First-principles data

Crystal	System	Theory	Remark	Smallest-magnitude principal value of the ¹⁷⁷Hf hyperfine tensor [MHz]	¹⁷⁷Hf A-tensor eigenvalue of intermediate magnitude [MHz]	¹⁷⁷Hf HFC principal value Aii (greatest in magnitude) [MHz]
monoclinic hafnia	Sr dopant on a Hf site next to an O vacancy, charge -1, spin 1/2, on the O site with 3 Hf at a mean 2.08 Å, about C1 symmetry, nucleus: Hf with 7 O at 2.03 to 2.25 Å, 3.52 Å from the atom with the most spin	hybrid DFT (HSE06)	hardly checked against measurements for such a metal; the orbital term is left out, and may be large; the isotropic part lacks core polarization	14.9	15.4	17.1